Simulation summary

Within r2SCAN, Rh_{Si} in 4H-silicon carbide (space group P63mc, hexagonal) (4H, q = +1, Si site (4 × C at 1.89–1.90 Å)) (remark: such values missed their lab check; the frozen core may make Si's shifts 10 to 20% too large) is found to have an initial-state Si 2p binding-energy shift from the perfect crystal (mean over 11 atoms 3.1 Å from the defect's centre) of 0.39 eV.
The O_{N}–Al_{Si} pair in sinoite (disilicon dinitride oxide) (in the q = 0 charge state) was studied in r2SCAN (remark: such values missed their lab check), where its initial-state Si 2p binding-energy shift from the perfect crystal (mean over 2 atoms 3.7 Å from the defect's centre) equals -0.30 eV.